Computed values

Compound; System; Theory; Remark; Shortest bond length Br-Co (to the surface) [Å]; Longest bond length Br-Co (to the surface) [Å]; Height above the adsorbate-free surface's top heavy atom [Å]
clean (0001) surface of cobalt; "Br atom (bonded to 3 Co of the surface; one of 3 alike) of reacted SiBr4 (split into BrSi (on Co) and 3 × Br (on Co)), at a coverage of 1.19/nm²"; r2SCAN+rVV10; other products may be lower; 2.47; 2.49; 2.0